Computed values

Crystal & Symmetry & Case & Theory & Remark & Result \\
\hline
NiSi2 & Fm-3m & dissolved Cd, rich limits set by the pure elements or spontaneous vacancies, ignoring other compounds & optB86b-vdW on r2SCAN geometries & not checked against measurements & Ni-rich equilibrium activation enthalpy of interstitial diffusion, with its most stable site as the zero of energy 5.93 eV; Si-rich equilibrium activation enthalpy of interstitial diffusion, with its most stable site as the zero of energy 5.44 eV \\
TiB2 & P6/mmm & dissolved Cr, rich limits set by the pure elements or spontaneous vacancies, ignoring other compounds & r2SCAN meta-GGA & not checked against measurements; may not be converged with the cell's size; this route is in doubt & Ti-rich equilibrium activation enthalpy of interstitial diffusion, with its most stable site as the zero of energy 7.51 eV; B-rich equilibrium activation enthalpy of interstitial diffusion, with its most stable site as the zero of energy 10.87 eV \\
Ta4N5 & I4/m & dissolved Sb, rich limits set by the pure elements or spontaneous vacancies, ignoring other compounds & RPBE on r2SCAN geometries & not checked against measurements; a lower, disordered structure isn't counted; a lower resting form isn't counted; this route is in doubt & Ta-rich equilibrium activation enthalpy of interstitial diffusion, with its most stable site as the zero of energy 5.50 eV; N-rich equilibrium activation enthalpy of interstitial diffusion, with its most stable site as the zero of energy 6.27 eV \\
TiN & Fm-3m & solute Re atoms, chemical potentials bounded by the elemental phases or spontaneous vacancy formation, competing compounds not considered & PBEsol on r2SCAN geometries & not checked against measurements & Ti-rich equilibrium activation enthalpy of interstitial diffusion, with its most stable site as the zero of energy 8.91 eV; N-rich equilibrium activation enthalpy of interstitial diffusion, with its most stable site as the zero of energy 11.45 eV \\
HfC & Fm-3m & solute Ni atoms, chemical potentials bounded by the elemental phases or spontaneous vacancy formation, competing compounds not considered & PBEsol on r2SCAN geometries & not checked against measurements & Hf-rich equilibrium activation enthalpy of interstitial diffusion, with its most stable site as the zero of energy 4.07 eV; C-rich equilibrium activation enthalpy of interstitial diffusion, with its most stable site as the zero of energy 2.85 eV \\
NiSi & Pnma & solute Sb atoms, chemical potentials bounded by the elemental phases or spontaneous vacancy formation, competing compounds not considered & optB86b-vdW on r2SCAN geometries & not checked against measurements & Ni-rich equilibrium activation enthalpy of interstitial diffusion, with its most stable site as the zero of energy 5.78 eV; Si-rich equilibrium activation enthalpy of interstitial diffusion, with its most stable site as the zero of energy 4.80 eV \\
MoC & P-6m2 & dissolved Au, rich limits set by the pure elements or spontaneous vacancies, ignoring other compounds & optB86b-vdW on r2SCAN geometries & not checked against measurements & Mo-rich equilibrium activation enthalpy of interstitial diffusion, with its most stable site as the zero of energy 8.74 eV; C-rich equilibrium activation enthalpy of interstitial diffusion, with its most stable site as the zero of energy 9.19 eV \\
TiSi & Pnma & dissolved Al, rich limits set by the pure elements or spontaneous vacancies, ignoring other compounds & r2SCAN meta-GGA & not checked against measurements & Ti-rich equilibrium activation enthalpy of interstitial diffusion, with its most stable site as the zero of energy 7.28 eV; Si-rich equilibrium activation enthalpy of interstitial diffusion, with its most stable site as the zero of energy 5.67 eV \\
Ni3Si & Pm-3m & solute Ta atoms, chemical potentials bounded by the elemental phases or spontaneous vacancy formation, competing compounds not considered & r2SCAN meta-GGA & not checked against measurements; a lower, disordered structure isn't counted; this route is in doubt & Ni-rich equilibrium activation enthalpy of interstitial diffusion, with its most stable site as the zero of energy 7.28 eV; Si-rich equilibrium activation enthalpy of interstitial diffusion, with its most stable site as the zero of energy 5.80 eV \\
MoP & P-6m2 & solute Mg atoms, chemical potentials bounded by the elemental phases or spontaneous vacancy formation, competing compounds not considered & RPBE on r2SCAN geometries & not checked against measurements & Mo-rich equilibrium activation enthalpy of interstitial diffusion, with its most stable site as the zero of energy 5.18 eV; P-rich equilibrium activation enthalpy of interstitial diffusion, with its most stable site as the zero of energy 6.43 eV \\
ZrSi2 & Cmcm & solute Li atoms, chemical potentials bounded by the elemental phases or spontaneous vacancy formation, competing compounds not considered & RPBE on r2SCAN geometries & not checked against measurements & Zr-rich equilibrium activation enthalpy of interstitial diffusion, with its most stable site as the zero of energy 3.33 eV; Si-rich equilibrium activation enthalpy of interstitial diffusion, with its most stable site as the zero of energy 2.50 eV \\
VN & P-6m2 & solute Re atoms, chemical potentials bounded by the elemental phases or spontaneous vacancy formation, competing compounds not considered & r2SCAN meta-GGA & not checked against measurements; this route is in doubt & V-rich equilibrium activation enthalpy of interstitial diffusion, with its most stable site as the zero of energy 11.89 eV; N-rich equilibrium activation enthalpy of interstitial diffusion, with its most stable site as the zero of energy 14.60 eV \\